First-principles data

Crystal; Space group; System; Theory; Result
Y2Ir2Cu; Immm; (1 1 2)-oriented surface; r2SCAN; work function 3.57 eV
CaNi2Si2; I4/mmm; (1 0 3)-oriented surface, NM calculation; r2SCAN; work function 3.83 eV
Zr4N3; C2/m; -; r2SCAN; formation energy -1.71 eV per atom
Bi4RhGe5O18; P1; -; r2SCAN; formation energy -1.48 eV per atom
Ta3W13; Pm-3m; -; r2SCAN; bulk modulus 299 GPa
La3Cr2N6; I4/mmm; -; r²SCAN+rVV10; "largest atomic moment 1.20 μB; magnetisation 0.00 T; size of the spin polarisation at Fermi level 0.00 %"
Ta4Ru; I4/m; -; r2SCAN; formation energy -0.26 eV per atom
ZnAl10O16; R3m; (11-20)-oriented surface; band alignment in G0W0 (on r²SCAN's bands); "ionisation energy by G0W0 at the most stable face 9.35 eV; electron affinity by G0W0 at the most stable face 1.39 eV"
Cd8Zn3RuTe12; P1; -; r2SCAN; "shear modulus 15 GPa; Young's modulus 39 GPa"
Cd2UO5; C2/c; -; r2SCAN; formation energy -2.29 eV per atom
SrZnOTe; P63mc; -; r²SCAN+rVV10; formation energy -1.84 eV per atom
orthorhombic MnFeP; Pnma; double counting: fixed, kelvin: 600; r²SCAN+DMFT at 600 K with a fixed double counting, paramagnetic; "paramagnet's gap by DMFT 0.0 eV; largest instantaneous local moment along one axis by DMFT 2.94 μB"